DFT results

Q: What does N12 give for orthorhombic AuPtBa₂ in Amm2 (under 6 GPa)?
A: The computed energy gap is 0.0 eV.